DFT results

compound & symmetry & case & theory & remark & result \\
\hline
low-density amorphous InGaZnO4 (5.53 g/cm³) & - & nearest metal to an H on metal at interstitial H (charge -1) & r2SCAN ΔSCF & not checked against measurements; a learned potential made the glass; without the cell's charged background, about 0.2 eV higher per unit of positive charge; most sites include a lasting rearrangement of the glass; most sites probably have a lower form & core-level Ga 2p binding-energy shift (relative to its element's mean in the defect-free film, mean over 7 sites where that is Ga) -0.19 eV; core-level Ga 2p binding-energy shift (relative to its element's mean in the defect-free film, lowest of 7 sites where that is Ga) -0.43 eV; core-level Ga 2p binding-energy shift (relative to its element's mean in the defect-free film, highest of 7 sites where that is Ga) 0.19 eV; core-level Ga 2p binding-energy shift (relative to its element's mean in the defect-free film, mean over the 3 sites where it's bonded to 3 O and 1 H) -0.14 eV; core-level Ga 2p binding-energy shift (relative to its element's mean in the defect-free film, mean over the 4 sites where it's bonded to 4 O and 1 H) -0.22 eV \\
HfZrO4 & Pc & Al on Zr's site next to a vacancy of O, polar orthorhombic phase, Hf and Zr in alternate (001) planes, charge -1, on the O site with 2 Hf at 2.12 to 2.24 Å and 2 Zr at 2.15 to 2.26 Å & DFT-r2SCAN & such values missed their lab check & initial-state O 1s binding-energy shift from the perfect crystal (one atom 3.0 Å from the defect's centre) -0.31 eV; initial-state O 1s binding-energy shift from the perfect crystal (one atom 3.1 Å from the defect's centre) -0.10 eV; initial-state O 1s binding-energy shift from the perfect crystal (one atom 3.3 Å from the defect's centre) 0.03 eV; initial-state O 1s binding-energy shift from the perfect crystal (one atom 3.5 Å from the defect's centre) -0.12 eV; initial-state O 1s binding-energy shift from the perfect crystal (one atom 3.7 Å from the defect's centre) -0.10 eV \\
clean (001) face of TiSi2 in the C54 structure & - & Al atom (bonded to 3 C, and to Si and 2 Ti of the surface) of intact adsorbed AlMe3, coverage 0.64 × 10¹⁴ cm⁻² & r2SCAN on r2SCAN+rVV10 geometries & the thin slab distorts; the surface is metastable, as it has a lower form; a bond of the surface opens & Bader charge of Al (ground state) 2.14 e; Bader charge of Al (with the core hole, counting its charge) 1.48 e; adsorbate's gain of Bader electrons with the core hole (which overstates the charge transfer) 1.24 \\
lithium-doped tetragonal ZrO2 (space group P42/nmc) with Li on 6.25% of its cation sites and compensating vacancies on 4.69% of its O sites & - & unstressed, disorder represented by a single Zr30Li2O61 quasirandom cell & r2SCAN+rVV10 & - & effective coordination number of Li 4.1; mean bond length of Li 2.030 Å; effective coordination number of Zr 6.7; mean bond length of Zr 2.150 Å; effective coordination number of O 3.5; mean bond length of O 2.148 Å \\
Fe_6 cluster on monolayer MoS2 & - & most stable configuration found, no reaction with the surface & rev-vdW-DF2 & the same calculation in r2SCAN+rVV10 missed its lab check & binding energy per atom against isolated adatoms (positive if bound) 0.96 eV; energy per atom relative to the bulk metal 1.79 eV; binding energy per atom against free atoms (positive if bound) 3.24 eV \\
TiHCl3* ⟶ TiCl3* + H* at the Al-terminated (110) facet of γ-phase TiAl & - & - & harmonic transition-state theory on r2SCAN+rVV10//rev-vdW-DF2 & the same calculation in rev-vdW-DF2 missed its lab check on barriers; the slab's lower magnetic state isn't used & log10 of the forward rate constant in s⁻¹ (200 °C) 7.9; log10 of the forward rate constant in s⁻¹ (300 °C) 8.9; log10 of the forward rate constant in s⁻¹ (400 °C) 9.7 \\
tetragonal Re2Al & I4/mmm & Re-rich by 0.2 at.% & RPBE + dilute-defect thermodynamics & the same calculation in r2SCAN missed its lab check on diffusion in compounds; the path's top is no true saddle, so the barrier is a little low & effective activation energy at 300 °C of diffusion by the Re vacancy, formation plus migration (along c) 6.38 eV \\
OH-terminated α-Al2O3(0001) with 15.3 bridging OH nm⁻² & - & band of the bend of OH bonded to two Al (the 3rd highest in wavenumber of 3 such; one mode per cell) at the reacting site before the step O-H* + HfI4 → O-HfI3* + HI, A_cell = 1.4 nm² & r2SCAN+rVV10 & not checked against measurements; less sure, as it couples to atoms that were held & infrared intensity (per cell, field normal to the surface) 1.8 km/mol \\
non-crystalline In-Zn oxide of metal composition In:Zn = 1:1 & - & O atom (bonded to 1 In and 3 Zn; 2.95 Å from the defect) at an O vacancy holding one H (charge +1; as H on metal; the missing O was bonded to 3 In and 1 Zn; nearest metals Zn at 2.0 Å, In at 2.2 Å, In at 2.2 Å, In at 2.7 Å and Zn at 3.3 Å) & DFT-r2SCAN & not checked against measurements; a learned potential made the glass; without the cell's charged background, about 0.2 eV higher per unit of positive charge; with the core hole its sign may differ & initial-state O 1s binding-energy shift (relative to its element's mean in the defect-free film) -0.13 eV; initial-state O 1s binding-energy shift (relative to the same atom without the defect) 0.08 eV \\
methylated amorphous SiO2 (a model of SiOCH), with 2.8 Si-CH3 and 1.4 OH per nm² & - & reaction OH* + Si(nBu)(OH)3 → C4H11O3Si* + H2O (Si(nBu)(OH)3 = butyltrihydroxysilane), 1.45 nm² cell, gas at 10 Pa & transition-state theory on optB88-vdW//r2SCAN+rVV10 & r2SCAN+rVV10 missed its lab check on sticking probabilities; one patch of a glass that a learned potential made; the slab may have a lower form; with estimated vibrations & log10 of the net rate per site in s⁻¹, ignoring competing reactions (150 °C) -5.7; log10 of the net rate per site in s⁻¹, ignoring competing reactions (250 °C) -5.1; log10 of the net rate per site in s⁻¹, ignoring competing reactions (350 °C) -4.8; log10 of the net rate per site in s⁻¹, ignoring competing reactions (450 °C) -4.6 \\
OH-covered monoclinic HfO2(-111) (2.3 terminal OH nm⁻², 2.3 bridging OH nm⁻²) & - & band of the Hf-O stretch of OH bonded to two Hf (mixed with the skeletal bend at Hf bonded to three Cl and three O; one mode per cell) at the reacting site after the step O-H* + HfCl4 → O-HfCl3* + HCl, A_cell = 1.3 nm² & DFT-PBEsol & the product may have lower forms & mean length of the stretching bonds 2.143 Å \\
organosilicate glass (SiCOH) with CH2 as a quarter of its bridges (modelled as Si32C16O48H32) & - & one HF molecule, at one cell's bottleneck, centred 2.26 Å from the nearest atom of the undisturbed glass, closest contact H to H 1.99 Å, at the transition state & r2SCAN+rVV10 & the glass is a bond-switching model & Bader charge of the molecule -0.03 e; bond length in the molecule 0.938 Å; largest displacement of an atom of the glass 0.22 Å; strain energy of the glass 0.04 eV \\